Calculated properties

monoclinic HfZrTiPd<sub>2</sub>Ni<sub>2</sub>As<sub>4</sub> in Pm, monoclinic by DFT (r2SCAN) => calculated electronic gap between occupied and empty levels 0.000 eV
monoclinic Ge<sub>5</sub>Si in P2<sub>1</sub>, monoclinic, neutral vacant Ge site (site 2 of 5), 24 atoms per supercell by hybrid DFT (HSE06) => calculated electronic gap between occupied and empty levels 0.000 eV
tetragonal Ag<sub>2</sub>CuAsSe<sub>4</sub> in I-4, tetragonal, As-site P, 1 out of 5 by hybrid DFT (HSE06) => calculated electronic gap between occupied and empty levels 0.743 eV
monoclinic tantalum niobium phosphide TaNb<sub>2</sub>P<sub>3</sub> in Cm, monoclinic, neutral P interstitial, 48 atoms per supercell by hybrid DFT (HSE06) => calculated electronic gap between occupied and empty levels 0.000 eV
trigonal gallium aluminum nitride Ga<sub>2</sub>AlN<sub>3</sub> in P3m1, trigonal, N-site C (site 2 of 6), 16.7% C doping by MS2 => calculated electronic gap between occupied and empty levels 0.000 eV
tetragonal scandium aluminum nitride Sc<sub>6</sub>AlN<sub>7</sub> in I4/mmm, tetragonal by AM05 => calculated electronic gap between occupied and empty levels 0.000 eV
Ga4Al2N5P in Cm, neutral N vacancy (site 4 of 5), 36-atom cell by AM05 => calculated electronic gap between occupied and empty levels 0.000 eV
orthorhombic thallium iron chloride Tl<sub>3</sub>FeCl<sub>5</sub> in Fmmm, orthorhombic by hybrid DFT (HSE06) => calculated electronic gap between occupied and empty levels 3.160 eV, highest spin magnetic moment among all atomic sites 3.581 Bohr magnetons
KH3Cu2S2O10 in C2/m, neutral S interstitial, 36-atom cell by HISS => calculated electronic gap between occupied and empty levels 2.876 eV, net magnetic moment of the simulation cell (spin only) 4 Bohr magnetons, highest spin magnetic moment among all atomic sites 0.824 Bohr magnetons
monoclinic lanthanum scandium nickel sulfide LaScNiS<sub>3</sub> in P2<sub>1</sub>/m, monoclinic, S-site Se (4-fold site), 1 out of 12 by DFT (PBEsol) => calculated electronic gap between occupied and empty levels 0.000 eV
WMoS2Te2 in R3m, Sb substituting for Mo, 1 in 4 by hybrid DFT (HSE06) (remark: doubtful: the moment doesn't fit the electron count, so bands are partly filled on this k-mesh) => calculated electronic gap between occupied and empty levels 0.000 eV, net magnetic moment of the simulation cell (spin only) 1.5 Bohr magnetons, highest spin magnetic moment among all atomic sites 0.196 Bohr magnetons
zircon-type LuVO4 in I41/amd, Ta substituting for Lu, 1 in 6 by HISS => calculated electronic gap between occupied and empty levels 2.950 eV, net magnetic moment of the simulation cell (spin only) 2 Bohr magnetons, highest spin magnetic moment among all atomic sites 0.685 Bohr magnetons